Simulation summary

formula	space group	case	experiment	theory	remark	result
Pb4SSe2Te	R3m	(11-20) surface, 6.5 Å film	-	r2SCAN	-	calculated band gap 0.85 eV
HfRu2FeC	P2/m	-	-	HSE06	-	density of electronic states g(E) within roughly 0.4 eV on either side of the Fermi level 0.237 states/eV per atom
C15 NbCr2	-	platinum at the niobium position, on 1 of 8 sublattice sites	-	PET-OMAD-S (machine-learned potential)	-	energy of substitution -0.37 eV
CdHg3Mg2O6	P1	-	-	HSE12	doubtful: it includes the strain energy of another functional's geometry	mixing enthalpy with respect to Cmc21 Hg2MgO3 and Cmc21 Cd2MgO3 -1.202 meV atom⁻¹
TiNiAg	I4mm	-	-	PBEsol	-	density of electronic states g(E) within roughly 0.2 eV on either side of the Fermi level 0.440 states/eV per atom; Fermi velocity averaged over the Fermi surface 3.734 10⁵ m/s; Hill-averaged shear modulus GH 58.39 GPa; E_VRH 155.8 GPa; elastic stiffness c11 202.2 GPa; elastic stiffness c12 164.7 GPa
beta-aluminium titanate	Cmcm	zinc at the aluminum position, on 1 of 12 sublattice sites	-	r2SCAN+D3(BJ)	-	total spin magnetic moment of the cell 1 Bohr magnetons; maximum site-projected spin moment 0.249 Bohr magnetons
magnesium metatitanate (100)	P-1	t_film = 5.0 Å	bulk MgTiO3 (geikielite, R-3): band gap = 3.7 eV	HSE06	-	calculated smallest direct gap 5.206 eV
Nb5Fe (100)	Cmmm	t_film = 6.8 Å	-	MACE-MPA-0 (machine-learned potential)	-	surface energy γ 1.99 J m⁻²
YAg2GaAl (100)	P4/nmm	t_film = 8.3 Å	-	r2SCAN	-	E_vac − EF 4.12 eV
Pt3GaO8	R-3m	neutral Ga interstitial, 24-atom cell	-	HSE06+D3(BJ)	-	density of electronic states g(E) within roughly 0.4 eV on either side of the Fermi level 0.294 states/eV per atom
kyanite (Al2SiO5)	-	silver at the aluminum position (site 4 of 4), on 1 of 8 sublattice sites	-	PBEsol	-	energy of substitution 9.32 eV
CaMg4Sn3	P4/mmm	-	-	rev-vdW-DF2	-	density of electronic states g(E) within roughly 0.4 eV on either side of the Fermi level 0.256 states/eV per atom
Ti2Ta	-	film, in (10-11) orientation,, ~9 Å thick, outermost Ti replaced by Zr	-	r2SCAN	-	density of electronic states g(E) within roughly 0.2 eV on either side of the Fermi level 1.409 states/eV per atom
Ru2CoAl2 (001)	I4/mmm	t_film = 14.0 Å	-	HSE06	-	net magnetization 0.60 μB/atom
Fe5Co3Pd2 (101)	P4/mmm	t_film = 10.8 Å	-	HSE06	-	E_vac − EF 4.04 eV
MgNi6Ge6	P6/mmm	(10-11) surface, 7.6 Å film	-	HSE06	doubtful: it includes the strain energy of another functional's geometry	surface energy γ 1.24 J m⁻²
lithium hexafluorovanadate(III)	C2/c	-	-	r2SCAN	-	lattice parameter along the a axis 14.23 Å; lattice parameter b 8.611 Å; unit-cell edge length c 10.05 Å
Hf4O	-	(010) film, about 14 Å thick, with Ti for the outermost Hf	-	r2SCAN	-	density of electronic states g(E) within roughly 0.2 eV on either side of the Fermi level 0.537 states/eV per atom; spin polarization near the Fermi level 7.49 %; maximum site-projected spin moment 1.127 Bohr magnetons
Ba3V2O3S4	P6_3	scandium at the vanadium position (3-fold site), on 1 of 4 sublattice sites	-	PBEsol	-	lattice parameter along the a axis 10.11 Å; unit-cell edge length c 5.909 Å; average bond length at the dopant site (3 nearest neighbors) 1.944 Å; ΔV/V (per-atom volumes) 2.146 %
α-silicon nitride	-	magnesium at the silicon position (site 1 of 2), on 1 of 12 sublattice sites	-	PBEsol	doubtful: the moment doesn't fit the electron count, so bands are partly filled on this k-mesh	total spin magnetic moment of the cell 1.5 Bohr magnetons; maximum site-projected spin moment 0.293 Bohr magnetons
aluminium sulfide	I4_1md	antimony at the sulfur position (3-fold site), on 1 of 24 sublattice sites	-	r2SCAN+rVV10	-	total spin magnetic moment of the cell 1 Bohr magnetons; maximum site-projected spin moment 0.312 Bohr magnetons
HfZr3Ti2Ni2	I4mm	-	-	optB88-vdW	doubtful: it includes the strain energy of another functional's geometry	formation energy -0.19 eV atom⁻¹
Sc2NiAg (110)	P4/mmm	t_film = 4.5 Å	-	PBEsol	-	density of electronic states g(E) within roughly 0.2 eV on either side of the Fermi level 0.978 states/eV per atom
Sc2Co3Ga	P63/mmc	-	-	LDA	-	density of electronic states g(E) within roughly 0.4 eV on either side of the Fermi level 1.226 states/eV per atom